We ran DFT (r2SCAN) on the (1-10) surface of Bi17In6SbO36 (P1) and found that its surface energy per unit area is 0.37 J m⁻².

When the (11-21) hexagonal LaNi2Al3 surface (P6/mmm, No. 191) (spin polarisation off) is calculated with DFT (r2SCAN), the surface energy per unit area is 1.47 J m⁻².

We ran DFT (r2SCAN) on the (11-20) surface of YRh3In2 (P-3m1) and found that its surface energy per unit area is 1.33 J m⁻².

We ran DFT (r2SCAN) on the (111) C54 titanium disilicide surface (Fddd, No. 70) and found that its surface energy per unit area is 1.62 J m⁻².

We ran r²SCAN+rVV10 on the (10-17) rhombohedral Sb4Se3 surface (R-3m, No. 166) and found that its surface energy per unit area is 0.47 J m⁻².

We ran DFT (r2SCAN) on the (11-20) hexagonal NaGeN surface (P6_3mc, No. 186) and found that its surface energy per unit area is 0.78 J m⁻².

We ran DFT (r2SCAN) on the (10-1) surface of CrTa11N12 (C2) and found that its surface energy per unit area is 2.91 J m⁻².

We ran DFT (r2SCAN) on the (210) orthorhombic MgPd2 surface (Pnma, No. 62) and found that its surface energy per unit area is 1.35 J m⁻².

We ran r²SCAN+rVV10 on the (201) monoclinic BiSnSe2Br surface (C2/m, No. 12) and found that its surface energy per unit area is 0.23 J m⁻².

When the (113) orthorhombic Gd2GaSn surface (Amm2, No. 38) is calculated with DFT (r2SCAN), the surface energy per unit area is 1.13 J m⁻².

We ran DFT (r2SCAN) on the (101) surface of CaIn2S4 (Imma) and found that its surface energy per unit area is 0.48 J m⁻².

We ran DFT (r2SCAN) on the (211) surface of GeSi3 (P-4m2) and found that its surface energy per unit area is 1.40 J m⁻².

We ran DFT (r2SCAN) on the (11-22) surface of LiY3Zn2 (P-3m1) and found that its surface energy per unit area is 1.13 J m⁻².

We ran DFT (r2SCAN) on the (10-2) surface of LaP5 (P21/m) and found that its surface energy per unit area is 0.69 J m⁻².

We ran DFT (r2SCAN) on the (01-1) triclinic Mg7In8MoF40 surface (P-1, No. 2) and found that its surface energy per unit area is 0.40 J m⁻².

We ran DFT (r2SCAN) on the (111) Heusler LuPd2In surface and found that its surface energy per unit area is 1.46 J m⁻².

When the (114) orthorhombic Sr4GaSb surface (Pnma, No. 62) is calculated with r²SCAN+rVV10 (remark: perhaps lowered by a distortion), the surface energy per unit area is 0.66 J m⁻².

When the (100) monoclinic Ca3HgTi8F40 surface (Cm, No. 8) is calculated with DFT (r2SCAN), the surface energy per unit area is 0.18 J m⁻².

We ran DFT (r2SCAN) on the (001) surface of Sr3Ag2Ga9 (Immm) and found that its surface energy per unit area is 0.82 J m⁻².

When the (131) orthorhombic Bi2MoO6 surface (Cmce, No. 64) is calculated with DFT (r2SCAN) (remark: perhaps lowered by a distortion), the surface energy per unit area is 0.52 J m⁻².

We ran DFT (r2SCAN) on the (10-10) surface of ReIr (P-6m2) and found that its surface energy per unit area is 3.32 J m⁻².

We ran r²SCAN+rVV10 on the (221) cubic La3TlO surface (Pm-3m, No. 221) and found that its surface energy per unit area is 1.20 J m⁻².

We ran DFT (r2SCAN) on the (100) orthorhombic strontium zirconate surface (Cmcm, No. 63) and found that its surface energy per unit area is 1.25 J m⁻².

We ran DFT (r2SCAN) on the (230) wurtz-stannite Cu2HgSiS4 surface (remark: perhaps lowered by a distortion) and found that its surface energy per unit area is 0.31 J m⁻².